Calculated properties

Task: estimate the G0W0@ωB97X-D3(BJ)//ωB97X-D3(BJ) result for gaseous SnCl3(hfac) (name: trichloro(hexafluoroacetylacetonato)tin) (remark: not checked against measurements).
Answer: negative of the energy of occupied level 14 relative to vacuum, counted from the highest, degenerate levels grouped 16.5 eV, negative of the energy of occupied level 15 relative to vacuum, counted from the highest, degenerate levels grouped 16.6 eV, negative of the energy of occupied level 16 relative to vacuum, counted from the highest, degenerate levels grouped 17.0 eV, negative of the energy of occupied level 17 relative to vacuum, counted from the highest, degenerate levels grouped 17.4 eV, negative of the energy of occupied level 18 relative to vacuum, counted from the highest, degenerate levels grouped 17.6 eV and negative of the energy of occupied level 19 relative to vacuum, counted from the highest, degenerate levels grouped 17.9 eV

Q: What does G0W0@ωB97X-D3(BJ)//ωB97X-D3(BJ) give for gaseous In(C5Me5)Me2 (name: dimethyl(pentamethylcyclopentadienyl)indium) (remark: not checked against measurements)?
A: The negative of the energy of occupied level 14 relative to vacuum, counted from the highest, degenerate levels grouped is 16.5 eV, the negative of the energy of occupied level 15 relative to vacuum, counted from the highest, degenerate levels grouped is 19.5 eV, the negative of the energy of occupied level 16 relative to vacuum, counted from the highest, degenerate levels grouped is 21.3 eV, the negative of the energy of occupied level 17 relative to vacuum, counted from the highest, degenerate levels grouped is 22.4 eV, the negative of the energy of occupied level 18 relative to vacuum, counted from the highest, degenerate levels grouped is 22.7 eV and the negative of the energy of occupied level 19 relative to vacuum, counted from the highest, degenerate levels grouped is 23.5 eV.

Task: estimate the G0W0@ωB97X-D3(BJ)//ωB97X-D3(BJ) result for gaseous GaMe2(iPr-amd) (name: (N,N'-diisopropylacetamidinato)dimethylgallium) (remark: not checked against measurements).
Answer: negative of the energy of occupied level 14 relative to vacuum, counted from the highest, degenerate levels grouped 14.7 eV, negative of the energy of occupied level 15 relative to vacuum, counted from the highest, degenerate levels grouped 15.3 eV, negative of the energy of occupied level 16 relative to vacuum, counted from the highest, degenerate levels grouped 16.3 eV, negative of the energy of occupied level 17 relative to vacuum, counted from the highest, degenerate levels grouped 16.8 eV, negative of the energy of occupied level 18 relative to vacuum, counted from the highest, degenerate levels grouped 17.5 eV and negative of the energy of occupied level 19 relative to vacuum, counted from the highest, degenerate levels grouped 18.8 eV

Q: What does G0W0@ωB97X-D3(BJ)//ωB97X-D3(BJ) give for gaseous benzotriazole (remark: not checked against measurements)?
A: The negative of the energy of occupied level 14 relative to vacuum, counted from the highest, degenerate levels grouped is 20.2 eV, the negative of the energy of occupied level 15 relative to vacuum, counted from the highest, degenerate levels grouped is 20.9 eV, the negative of the energy of occupied level 16 relative to vacuum, counted from the highest, degenerate levels grouped is 21.0 eV, the negative of the energy of occupied level 17 relative to vacuum, counted from the highest, degenerate levels grouped is 24.2 eV, the negative of the energy of occupied level 18 relative to vacuum, counted from the highest, degenerate levels grouped is 26.9 eV and the negative of the energy of occupied level 19 relative to vacuum, counted from the highest, degenerate levels grouped is 28.1 eV.

Q: What does G0W0@ωB97X-D3(BJ)//ωB97X-D3(BJ) give for gaseous InEtCl2 (name: dichloro(ethyl)indium) (remark: not checked against measurements)?
A: The negative of the energy of occupied level 14 relative to vacuum, counted from the highest, degenerate levels grouped is 25.6 eV and the negative of the energy of occupied level 15 relative to vacuum, counted from the highest, degenerate levels grouped is 25.8 eV.

Q: What does G0W0@ωB97X-D3(BJ)//ωB97X-D3(BJ) give for gaseous AlMe2(StBu) (name: (tert-butanethiolato)dimethylaluminium) (remark: not checked against measurements)?
A: The negative of the energy of occupied level 14 relative to vacuum, counted from the highest, degenerate levels grouped is 21.6 eV, the negative of the energy of occupied level 15 relative to vacuum, counted from the highest, degenerate levels grouped is 21.7 eV, the negative of the energy of occupied level 16 relative to vacuum, counted from the highest, degenerate levels grouped is 22.5 eV and the negative of the energy of occupied level 17 relative to vacuum, counted from the highest, degenerate levels grouped is 25.8 eV.

Q: What does G0W0@ωB97X-D3(BJ)//ωB97X-D3(BJ) give for gaseous ZnMe(NEt2) (name: (diethylamido)(methyl)zinc) (remark: not checked against measurements)?
A: The negative of the energy of occupied level 14 relative to vacuum, counted from the highest, degenerate levels grouped is 19.2 eV, the negative of the energy of occupied level 15 relative to vacuum, counted from the highest, degenerate levels grouped is 20.1 eV, the negative of the energy of occupied level 16 relative to vacuum, counted from the highest, degenerate levels grouped is 21.7 eV, the negative of the energy of occupied level 17 relative to vacuum, counted from the highest, degenerate levels grouped is 22.8 eV, the negative of the energy of occupied level 18 relative to vacuum, counted from the highest, degenerate levels grouped is 24.4 eV and the negative of the energy of occupied level 19 relative to vacuum, counted from the highest, degenerate levels grouped is 27.0 eV.

Q: What does G0W0@ωB97X-D3(BJ)//ωB97X-D3(BJ) give for gaseous In(CH2SiMe3)Cl2 (name: dichloro(trimethylsilylmethyl)indium) (remark: not checked against measurements)?
A: The negative of the energy of occupied level 14 relative to vacuum, counted from the highest, degenerate levels grouped is 23.5 eV, the negative of the energy of occupied level 15 relative to vacuum, counted from the highest, degenerate levels grouped is 23.5 eV, the negative of the energy of occupied level 16 relative to vacuum, counted from the highest, degenerate levels grouped is 24.1 eV, the negative of the energy of occupied level 17 relative to vacuum, counted from the highest, degenerate levels grouped is 25.4 eV, the negative of the energy of occupied level 18 relative to vacuum, counted from the highest, degenerate levels grouped is 25.4 eV and the negative of the energy of occupied level 19 relative to vacuum, counted from the highest, degenerate levels grouped is 25.6 eV.